DFT results

the gas-phase reaction Ge(acac)2 → Ge(acac) + acac, acac: acetylacetonato
functional: PBE0-D3(BJ)
remark: not checked against measurements
bond dissociation enthalpy at 298 K: 330.3 kJ/mol
reaction entropy at 298 K and 1 bar: 199 J/(mol K)

GaAs, interstitial molybdenum atom, uncharged defects, concentration 1×10^20 cm^-3
functional: r²SCAN + T-matrix and Boltzmann transport
remark: this method missed its lab check
lattice thermal conductivity at 200 K: 29.5 W/(m K)
lattice thermal conductivity at 400 K: 17.3 W/(m K)
lattice thermal conductivity at 600 K: 12.5 W/(m K)

amorphous HfO2 with 6.7 OH per nm², C atom (in C5H9O2; bonded to 4 C) of reacted tBuCOOH (split into C5H9O2 (on Hf) and H (on O)), coverage 0.84 per nm²
functional: r²SCAN ΔSCF on r²SCAN+rVV10 geometries
remark: not checked against measurements; one small patch, and a learned potential made the glass; other products may be lower
core-level C 1s binding-energy shift (relative to C bonded to 4 C in gaseous tBuCOOH): -1.06 eV
initial-state part of the C 1s shift (relative to C bonded to 4 C in gaseous tBuCOOH): -0.01 eV
final-state (screening) part of the C 1s shift (relative to C bonded to 4 C in gaseous tBuCOOH): -1.05 eV

gaseous Sn(tBu)(NMe2)2, name: (tert-butyl)bis(dimethylamido)tin
functional: ωB97M-V//ωB97X-D3(BJ)
Sn 5p share of the orbital emptied by vertical ionization: 34 %
N 2p share of the orbital emptied by vertical ionization: 26 %
C 2p share of the orbital emptied by vertical ionization: 14 %
Sn 5s share of the orbital emptied by vertical ionization: 14 %
H 1s share of the orbital emptied by vertical ionization: 8 %
root-mean-square radius of the orbital emptied by vertical ionization: 2.3 Å

a Si dangling bond (backed by three N) near the interface of Si3N4 on the polar faces of Al0.25Ga0.75N, 1.0 Å into the amorphous Si3N4 from interface 2, the N face, (000-1), of Al0.25Ga0.75N against Si3N4, total charge 0, reaction: among the atoms of Si• + HCl, a step that breaks N-Si and Si-H and forms N-H and Si-Cl
functional: LC-ωPBE
remark: one path at one site in one model; the dangling bond's spin starts on another atom; not checked against measurements
energy of the initial state relative to the neutral dangling bond alone and HCl in the gas: 0.21 eV
reaction energy from separated reactants to separated products: 0.58 eV

bare hexagonal La2O3(0001), Cl atom (in Cl3Hf; bonded to Hf, and to 2 La of the surface) of the adsorbed product of the step HfCl4 → HfCl3* + Cl*, coverage 0.83 per nm²
functional: PBEsol ΔSCF on r²SCAN+rVV10 geometries
remark: not checked against measurements; the product may have lower forms; a little less sure, as it converged slowly
core-level Cl 2p3/2 binding-energy shift (relative to Cl bonded to Hf in gaseous HfCl4): -2.92 eV

gaseous MoMeCl3, name: trichloro(methyl)molybdenum
functional: ωB97M-V//ωB97X-D3(BJ)
ground-state spin multiplicity: 3

surface of dried amorphous SiO2, with exposed Si atoms under strain and 1.4 free OH per square nanometre, C atom (bonded to O and 2 C; one of 2 alike) of intact adsorbed acetylacetone (enol), at a coverage of 0.69/nm²
functional: HSE06 ΔSCF on r²SCAN+rVV10 geometries
remark: its lab check passed, but had no case like this; one small patch, and a learned potential made the glass; the surface is metastable, as it has a lower form; at best metastable, as a reacted form is lower; less sure, as electrons probably drifted into a level that the hole pulls down
core-level C 1s binding energy (from the vacuum level of the adsorbate-free surface, calibrated to one measured line): 294.04 eV